compound  symmetry  functional  result
AlB4Nb5Ru10  #83  DFT (r2SCAN)  dNN(Ru–B) 2.14 Å; dNN(Ru–Al) 2.58 Å; dNN(Nb–Ru) 2.62 Å; dNN(Nb–B) 2.64 Å
La2SrTe3  #164  r²SCAN+rVV10  dNN(La–Te) 3.19 Å; dNN(Sr–Te) 3.30 Å